First-principles data

Formula & Space group & Case & Theory & Remark & Defect formation energy [eV] \\
\hline
RhZn2Ga & P63/mmc & neutral C interstitial, 32-atom cell, from the pure elements & DFT-HSE06 & doubtful: it includes the strain energy of another functional's geometry & 2.0 \\
CaMg6Zn6 & P6/mmm & neutral Ca-on-Zn antisite, 39-atom cell, from the pure elements & r2SCAN+D3(BJ) & - & 1.5 \\
Pd12InSb3 & P4/mmm & neutral In antisite on the Pd site (InPd) (site 4 of 5), 32-atom host supercell, chemical potentials taken from the elemental phases & DFT-r2SCAN & - & 0.5 \\
Zr5Sb3S & P-31m & neutral S-site vacancy (VS), 54-atom host supercell, chemical potentials taken from the elemental phases & MACE-MPA-0 (machine-learned potential) & - & 2.1 \\
Ga4Al3Sb7 & P1 & neutral Al-site vacancy (VAl) (site 1 of 2), 28-atom host supercell, chemical potentials taken from the elemental phases & DFT (LDA) & doubtful: it includes the strain energy of another functional's geometry & 2.5 \\
Cs2OsO2F4 & C2/m & neutral interstitial F (F_i), 36-atom host supercell, chemical potentials taken from the elemental phases & r2SCAN+D3(BJ)-ATM & - & -0.5 \\
Rh5AuIn4 & P4/mmm & neutral In-site vacancy (VIn) (14-fold site), 40-atom host supercell, chemical potentials taken from the elemental phases & DFT-r2SCAN & - & 3.1 \\
Pt2STe3 & - & neutral Pt vacancy (next to 1 S and 5 Te) in a sheet, 36-atom cell, from the pure elements & vdW-DF3-opt1 & doubtful: it includes the strain energy of another functional's geometry & 2.3 \\
V3Cr5 & Im-3m & neutral vanadium antisite on the Cr site (next to 8 Cr), 32-site supercell, μ_Cr at the Cr-rich limit & DFT-r2SCAN & - & -0.5 \\
SrLa2Rh9 & R-3m & neutral La-site vacancy (VLa), 36-atom host supercell, chemical potentials taken from the elemental phases & DFT-PBEsol & - & 4.6 \\
Ca3Mg2Ag & P4/mmm & neutral Ca-site vacancy (VCa) (13-fold site), 24-atom host supercell, chemical potentials taken from the elemental phases & DFT-PBEsol & - & 1.0 \\
Sc4ZrCu & P4/mmm & neutral Sc-on-Zr antisite, 24-atom cell, from the pure elements & DFT-HSE06 & doubtful: it includes the strain energy of another functional's geometry & 0.2 \\
HfWRuC & P-6m2 & neutral W vacancy, 32-atom cell, from the pure elements & DFT-HSE06 & doubtful: it includes the strain energy of another functional's geometry & 4.0 \\
Rh6CuAl5 & C2/m & neutral Rh antisite on the Al site (RhAl) (site 1 of 3), 36-atom host supercell, chemical potentials taken from the elemental phases & MS1 & doubtful: it includes the strain energy of another functional's geometry & 3.5 \\
Y3Mn3S8 & R-3m & neutral Mn-site vacancy (VMn) (4-fold site), 28-atom host supercell, chemical potentials taken from the elemental phases & DFT-PBEsol & not the ground state & 1.5 \\
HfIr2Zn & Fm-3m & neutral Zn-site vacancy (VZn), 32-atom host supercell, chemical potentials taken from the elemental phases & MACE-MPA-0 (machine-learned potential) & - & 2.1 \\
CaFe2Ni3 & P6/mmm & neutral interstitial Ca (Ca_i), 36-atom host supercell, chemical potentials taken from the elemental phases & r2SCAN+rVV10 & - & 1.1 \\
TiZrCN & R3m & neutral Ti-site vacancy (VTi), 28-atom host supercell, chemical potentials taken from the elemental phases & MACE-MPA-0 (machine-learned potential) & - & 5.6 \\
Hf3ZrRh2 & P4/mmm & neutral Hf vacancy (13-fold site), 24-atom cell, from the pure elements & DFT-HSE06 & doubtful: it includes the strain energy of another functional's geometry & 2.5 \\
InGaAsSb & Cm & neutral In antisite on the Ga site (InGa) (site 1 of 3), 36-atom host supercell, chemical potentials taken from the elemental phases & GAM & doubtful: it includes the strain energy of another functional's geometry & 0.6 \\
rorisite (CaFCl) & - & neutral Cl-site vacancy (VCl), 48-atom host supercell, chemical potentials taken from the elemental phases & DFT-PBEsol & - & 4.5 \\
W3MoC2 & P2/m & neutral H in an interstitial position (H_i), 36-atom host supercell, chemical potentials taken from the elemental phases & r2SCAN+SOC & - & 0.5 \\
MgScCu2Ga2 & P-3m1 & neutral Ga antisite on the Sc site (GaSc), 36-atom host supercell, chemical potentials taken from the elemental phases & DFT-PBEsol & - & 2.0 \\
RuNi2Cu & P-6m2 & neutral Ni-site vacancy (VNi), 36-atom host supercell, chemical potentials taken from the elemental phases & PET-OMat-S (machine-learned potential) & - & 1.5 \\